compound, system, functional, calculated smallest direct gap [eV], experiment
chalcopyrite InLiTe2, +3% (001) biaxial strain, DFT-PBE, 1.348, "unstrained InLiTe2 (tetragonal, I-42d): band gap = 1.5 eV (direct)"